Simulation summary

N$_{2}$ on Cl/Ir(111) at an Cl precoverage of 7.8 atoms/nm², A = 1.03 nm²; rev-vdW-DF2 (remark: the layer rearranges into a higher form than its reference, and a lower one may exist; the search may have missed a lower arrangement of the layer); shortest N–Ir bond length between adsorbate and surface: 1.94 angstrom; N–N bond length in the adsorbate: 1.11 angstrom